Computed values

r2SCAN+rVV10 gives Mg5Bi2Te2 (space group #137) a shear modulus of 16 GPa and a Young's modulus of 42 GPa.
r²SCAN predicts that ZnZrF6 (space group #148) has a shear modulus of 23 GPa and a Young's modulus of 43 GPa.
r²SCAN gives La2Co (space group Pnma) a shear modulus of 17 GPa and a Young's modulus of 44 GPa.
r²SCAN predicts that ZrNiSi (space group #62) has a shear modulus of 108 GPa and a Young's modulus of 267 GPa.
r²SCAN predicts that Zr25Te48 (space group #10) has a shear modulus of 18 GPa and a Young's modulus of 44 GPa.
r²SCAN predicts that Ti2Ru4SnGe (space group #141) has a shear modulus of 127 GPa and a Young's modulus of 322 GPa.
r²SCAN predicts that Ti4Ta2Sn3C4 (space group #187) has a shear modulus of 102 GPa and a Young's modulus of 252 GPa.
r²SCAN gives Ta3O (space group #12) a shear modulus of 99 GPa and a Young's modulus of 262 GPa.